| Formula | Space group | Case | Method | Remark | Result |
|---|---|---|---|---|---|
| fully strained Si0.5Ge0.5 epilayer on (001)-oriented silicon | - | Ge atom (bonded to 2 Ge at 2.45 to 2.46 Å and 1 Si at 2.52 Å; 2.1 Å from the defect's centre; 6.3 Å into the Si0.5Ge0.5 from the interface) at a Ge vacancy (charge 0; 7.8 Å into the Si0.5Ge0.5 from the interface) in a stack | PBEsol ΔSCF on HSE06 geometries | atoms' shifts narrowly missed their lab check; one small model of the interface | Ge 2p BE shift (reference: mean line position inside defect-free Si0.5Ge0.5) -0.20 eV; initial-state contribution to the Ge 2p core-level shift relative to the mean line position inside defect-free Si0.5Ge0.5 0.07 eV; Ge 2p final-state shift vs. the average peak position in the interior of the pristine Si0.5Ge0.5 -0.27 eV |
| HCOOH* → HCOO* + H*, Ru(10-15), 1.2 chd nm⁻² precoverage | - | 1.69 nm² cell, chd: 1,3-cyclohexadiene | RPBE//rev-vdW-DF2 | not checked against measurements | surface reaction energy ΔE, each adsorbate in its own cell -1.34 eV |
| perovskite SrHfO3 with 2 Gd for Sr and 1 Sr vacancy in 8 formula units | - | lowest arrangement found, stress-free, space group Pm, pseudocubic axes a ≤ b ≤ c | PBEsol on r2SCAN+rVV10 geometries | not checked against measurements | average Born effective charge of Sr along the a axis 2.45 e; mean strontium dynamical effective charge along the b axis 2.48 e; mean Sr Born charge Z* parallel to the c axis 2.56 e; average Born effective charge of Gd along the a axis 3.96 e; mean gadolinium dynamical effective charge along the b axis 3.62 e; mean Gd Born charge Z* parallel to the c axis 3.73 e |
| elementary step WO2Cl2* → WO2Cl* + Cl* on the Si termination of tetragonal WSi2(112) at 18.5 nm⁻² W precoverage | - | cell cross-section 1.24 nm^2 | harmonic transition-state theory on r2SCAN+rVV10//rev-vdW-DF2 | the same calculation in rev-vdW-DF2 missed its lab check on clean surfaces' barriers; the surface itself rearranges; the layer is metastable; may be too fast, as any rise to the separated fragments isn't counted | log₁₀ of the surface reaction probability per collision from the gas phase at 300 °C 0.0 |
| monoclinic hafnium dioxide | P21/c, no. 14 | complex formed by a Ta-for-Hf substitution and an Y-for-Hf substitution (Ta_Hf–Y_Hf), most stable configuration of each charge state | DFT-HSE06 | the supercell may bias an open shell's anisotropy; its two charges lie on unlike sites or axes; not checked against measurements | (0/-1) charge transition level above the VBM at -1.5% hydrostatic volume change 4.835 eV; (0/-1) charge transition level above the VBM at +1.5% hydrostatic volume change 4.756 eV; CTL (0/-1) referenced to the valence band edge, -2% in-plane biaxial strain on (001) 4.945 eV; CTL (0/-1) referenced to the valence band edge, +2% in-plane biaxial strain on (001) 4.672 eV; ε(0/-1) − E_VBM under [100] uniaxial stress at -1% strain 4.839 eV; ε(0/-1) − E_VBM under [100] uniaxial stress at +1% strain 4.733 eV |
| adsorbate-free monoclinic ZrO2(-111) surface | - | ordered monolayer of the carboxylic acid C7HF5O2 (R-COOH → RCOO* + H*, R = pentafluorophenyl, H* on a surface anion), 3.38 molecules/nm², 3 per cell | r2SCAN+rVV10 on rev-vdW-DF2 geometries | this kind of calculation missed its lab check; such changes were mostly too negative | change in work function after coating, taken as the vacuum-level step with band bending neglected -0.14 eV |
| InSb:Zn (F-43m, N_Zn = 4.5×10²⁰ cm⁻³, 3.12% of In sites) | - | without spin-orbit coupling, r2SCAN+rVV10 cell size and shape kept as before doping, periodically spaced neutral dopants | TASK on r2SCAN geometries | not checked against measurements | hole Fermi energy (Ev − EF) with the acceptors replaced by host atoms and their holes compensated by jellium 0.210 eV |
| Ta(NMe2)5 adsorbed on bare θ-TaN(0001), ending in Ta | - | coverage 1.12 per nm², intact | rev-vdW-DF2 | the same calculation in r2SCAN+rVV10 missed its lab check; the surface is metastable, as it has a lower form; at best metastable, as a reacted form is lower in r2SCAN+rVV10 | Ead (negative values indicate attraction to the surface) -1.99 eV |
| 4H-silicon carbide | - | complex formed by a Mg-for-Si substitution and a Si-on-C antisite (Mg_Si–Si_C), on the quasi-cubic site of C and the quasi-cubic site of Si, net spin 0 μB at charge 0 and 1 μB at charge -1 | HSE06 + one-dimensional multiphonon theory | other routes probably dominate; such values missed their lab check badly, and real capture can be far faster | direct multiphonon hole capture cross-section at 150 K, charge state -1 3.4e-21 cm²; direct multiphonon hole capture cross-section at 450 K, charge state -1 6.8e-21 cm²; nonradiative hole capture coefficient at 300 K, direct multiphonon emission, for a centre initially in charge state -1 3.4e-14 cm³/s; activation energy of the hole capture cross section near 300 K for charge state -1 0.02 eV |
| the reaction Al(iPr-amd)I* → Al(iPr-amd)* + I* on Al-terminated NiAl(100) | - | iPr-amd: N,N'-diisopropylacetamidinate | RPBE//rev-vdW-DF2 | this method puts whole depositions too far uphill | surface reaction energy ΔE, each adsorbate in its own cell -0.12 eV |
| gallium(III) arsenide | - | vanadium-for-Ga substitution, charge 0, spin 1, about Td symmetry, nucleus: As with 3 Ga at 2.45 to 2.46 Å and 1 V at 2.47 Å, 2.47 Å from the atom with the most spin, mean of 4 alike | DFT-HSE06 | the isotropic part lacks core polarization; in a test radical the isotropic part was over 25% off the all-electron value | ⁷⁵As isotropic hfcc -53.4 MHz; ⁷⁵As dipolar hyperfine coupling A_dip (A∥ = A_iso + 2A_dip) -8.48 MHz |
| amorphous In-Ga-Zn-O (In:Ga:Zn = 1:1:4) | - | Zn atom (bonded to 4 O and 1 H; to 5 O without the defect; 1.69 Å from the defect) at an O vacancy holding one H (charge -1; as H on metal; the missing O was bonded to 1 Ga and 2 Zn; nearest metals Ga at 1.6 Å, Zn at 1.7 Å, Zn at 2.3 Å, Zn at 3.1 Å and Zn at 3.2 Å) | LAK on r2SCAN geometries | such values missed their lab check; a learned potential made the glass; metals trap two of the electrons, and in HSE06 such forms are almost never as stable as charge +1 | nuclear quadrupole coupling constant C_Q of ⁶⁷Zn -27.2 MHz |
| indium(III) phosphide | F-43m, no. 216 | ordered alloy with Ge substituting for 1 of 8 In atoms, neutral In7GeP8 supercell, space group F-43m | RPBE | - | lattice constant a_avg expressed for the parent unit cell 5.995 Å |
| tetragonal ordered AlSb0.5As0.5 | P-4m2, no. 115 | Mn-for-Al substitution (Mn_Al), alloy with ordered site occupancies, growth conditions best suited to forming the defect, μ_Mn − μ_Mn(elemental) = -0.43 eV, μ_Al − μ_Al(elemental) = -0.3 eV | r2SCAN+rVV10 with HSE06 band edges | not checked against measurements | formation energy (charge 0, Fermi level at VBM) 1.03 eV; formation energy (charge -1, Fermi level at VBM) 1.61 eV; defect formation energy at mid-gap 0.95 eV |
| thermal ALD of Ni on Ni(111) from Ni(Me-amd)2, then N2H4 | - | doses: 10 Pa for 2 s then 100 Pa for 10 s, with 5 s purges, Me-amd: N,N'-dimethylacetamidinate | a mean-field microkinetic model on rev-vdW-DF2 (worse than guessing on published processes) | this model missed its lab check; the model has no sink for the precursor's carbon, so any that stays limits growth; saturation is unsure, as dense layers rebuild the surface; self-limited growth | net Ni atom uptake per ALD cycle at 400 °C 3.0 atoms/nm² |
| gaseous NCl2Br | - | name: bromodichloroamine | G0W0@ωB97X-D3(BJ)//ωB97X-D3(BJ) | - | electron binding energy of occupied level 7, numbered downward from the highest with degenerate levels taken together 16.5 eV; electron binding energy of occupied level 8, numbered downward from the highest with degenerate levels taken together 16.8 eV |
| Re-doped 2H-MoTe2 (P63/mmc) with 3.12% of Mo sites substituted (4.1×10²⁰ cm⁻³) | - | bulk, supercell with neutral dopants, fixed undoped r2SCAN+rVV10 lattice, Wyckoff site symmetry mm2, spin-orbit coupling omitted | r2SCAN on r2SCAN+rVV10 geometries | not checked against measurements; another form is close in energy, and other methods may prefer it | mag. moment/dopant 1 μB; Re local moment 0.48 μB; magnetic moment μNN on the neighbors of Re 0.01 μB |
| ordered Hf0.5Zr0.5O2 | Pc, no. 7 | Cr-for-Hf substitution (Cr_Hf), polar orthorhombic phase, Hf and Zr in alternate (001) planes, charge 0, spin 1, about C1 symmetry, nucleus: O with 1 Cr at 1.87 Å and 2 Zr at 2.08 to 2.21 Å, 1.87 Å from the atom with the most spin | DFT-HSE06 | - | ¹⁷O A-tensor eigenvalue of smallest magnitude 3.72 MHz; oxygen-17 hyperfine interaction tensor eigenvalue with the middle absolute value -5.06 MHz; ¹⁷O principal hyperfine coupling constant (largest in magnitude) 11.8 MHz; A_iso^core(¹⁷O) -1.61 MHz |
| V2N | P-31m | Ir on V's site | PBEsol on r2SCAN geometries | not checked against measurements | solution energy of Ir relative to bulk Ir and bulk V 2.74 eV |
| the reaction Ir(acac)(CO)2(g) + B2H6(g) → Ir(s) + 3/2 C2H4(g) + 4 CO(g) + 1/2 H2(g) + 2 BH3(g) | - | acac: acetylacetonate | ωB97M(2) with measured sublimation enthalpies | the same calculation in ωB97M-V missed its lab check | reaction enthalpy at 298 K 5.56 eV |
| cubic carbon | Fd-3m, no. 227 | substitutional Ga atom (Ga_C), charge 0, spin 1/2, about C3v symmetry, nucleus: C with 3 C at 1.50 to 1.52 Å and 1 Ga at 1.78 Å, 2.92 Å from the atom with the most spin, mean of 3 alike | DFT-HSE06 | - | A(¹³C) principal value (smallest in magnitude) -2.61 MHz; ¹³C hyperfine principal value A2 (intermediate in magnitude) -2.84 MHz; largest-magnitude principal value of the ¹³C hyperfine tensor 11.9 MHz; core contribution to A_iso(¹³C) -5.18 MHz |
| hexagonal cadmium(II) sulfide | P63mc, no. 186 | WZ, (0001)[2-1-10] shear loading, other σij = 0 | HSE06 on r2SCAN geometries | on a coarse k-mesh that may miss the band edges | energy gap Eg at the strain of maximum r2SCAN stress 1.75 eV |
| CH3CHCH2 adsorbed on Si-terminated IrSi(011) (axes b < a < c) carrying 15.3 preadsorbed Si per nm² | - | cell cross-section 1.57 nm^2 | rev-vdW-DF2 | the surface itself rearranges; the layer is metastable | closest C(ads)–Si(surf) contact 1.90 Å; C–H bond length in the adsorbate 1.10 Å; maximum C-C bond length within the adsorbate 1.55 Å |
| gaseous CuO | - | name: copper monoxide | binary-encounter-Bethe (BEB) theory on G0W0 levels//ωB97X-D3(BJ) | not checked against measurements | electron-impact TICS at 10 eV 0.0374 Å²; electron-impact TICS at 12 eV 0.310 Å²; electron-impact TICS at 15 eV 0.986 Å²; electron-impact TICS at 20 eV 1.99 Å²; electron-impact TICS at 30 eV 3.36 Å²; electron-impact TICS at 50 eV 4.79 Å² |